Q: What does r2SCAN ΔSCF on r2SCAN+rVV10 geometries give for a Si atom (bonded to H and 3 C) of intact adsorbed SiHMe3 on adsorbate-free Si(100) with buckled Si-Si dimers in a p(2×2) arrangement (coverage 0.85 per nm²) (remark: not checked against measurements)?
A: The initial-state part of the Si 2p3/2 shift (relative to Si bonded to H and 3 C in gaseous SiHMe3) is 2.14 eV.

Task: estimate the r2SCAN ΔSCF on r2SCAN+rVV10 geometries result for a Si atom (bonded to N and 3 C) of intact adsorbed SiMe3(NEt2) on pristine Ru(0001) (coverage 0.99 per nm²) (remark: not checked against measurements).
Answer: initial-state part of the Si 2p3/2 shift (relative to Si bonded to N and 3 C in gaseous SiMe3(NEt2), after adding the adsorbate-free surface's work function) 2.21 eV

Q: What does r2SCAN ΔSCF on r2SCAN+rVV10 geometries give for a Si atom (bonded to 4 C) of intact adsorbed SiMe4 on pristine Rh(111) (coverage 1.01 per nm²) (remark: not checked against measurements)?
A: The initial-state part of the Si 2p3/2 shift (relative to Si bonded to 4 C in gaseous SiMe4, after adding the adsorbate-free surface's work function) is 1.01 eV.

Q: What does r2SCAN ΔSCF on r2SCAN+rVV10 geometries give for a surface Si atom (bonded to 3 O, and to N of the adsorbate; 1.4 Å below the adsorbate-free surface's top heavy atom) beside reacted Mo(NMe2)4 (split into C6H18MoN3 (on O) and C2H6N (on Si)) on dehydrated a-SiO₂ (strained, exposed Si sites, 1.4 free OH nm⁻²) (coverage 0.69 per nm²) (remark: its lab check passed, but had no case like this; one small patch, and a learned potential made the glass; the surface is metastable, as it has a lower form; other products may be lower)?
A: The initial-state part of the Si 2p3/2 shift (relative to the substrate's own line) is -0.35 eV.